Calculated properties

formula	symmetry	system	theory	remark	result
NbMo5Pt2	P-4m2	Pd substituting for Pt, 1 in 8	HSE06	-	N(E) within ~0.4 eV of E_F 0.723 states/eV per atom
P1 Sc1 Sr1	-	(100) film, around 10 Å in thickness, indices relative to the ordered structure's axes, outermost Sc exchanged for Y	GGA-PBEsol	-	work function 2.93 eV
Ca1 Rb2 Se4 Th1	P2/m	neutral Th_i, supercell size: 32 atoms, reference: pure elements	r²SCAN+rVV10	doubtful: it includes the strain energy of another functional's geometry	ΔE_f 3.23 eV
As1 Ga7 P3 Sb3	P1	neutral V_Ga (site 2 of 7), supercell size: 42 atoms, reference: pure elements	r²SCAN+D4	doubtful: it includes the strain energy of another functional's geometry	ΔE_f 3.04 eV
AgTlO2	R-3m	-	GGA-PBEsol	-	N(E) within ~0.4 eV of E_F 0.280 states/eV per atom; Hill-averaged shear modulus G_H 19.35 GPa; VRH-averaged elastic modulus E 54.62 GPa; C11 122.0 GPa; C12 69.39 GPa; C13 85.52 GPa
Bi1 Cs2 F6	Fm-3m	-	r²SCAN	-	E_f -2.60 eV/atom
Li1 O6 Sc1 Ti2	Pmc21	-	GGA-PBEsol	-	electron band mass 2.23 m_e
Ba1 Pd2 Sr2(100) slab	Cmc21	film thickness 6.7 Å	vdW-DF3-opt2	-	N(E) within ~0.2 eV of E_F 0.748 states/eV per atom